r2SCAN gives SrRuO4 (I4_1/a) a bulk modulus K of 73 GPa.
r2SCAN predicts that La8MgAg2 (C2/m) has a bulk modulus K of 34 GPa.
r2SCAN gives ScRhGa3 (Pm-3m) a bulk modulus K of 125 GPa.
r2SCAN predicts that ordered RuSb0.5As1.5 (Pm) has a bulk modulus K of 150 GPa.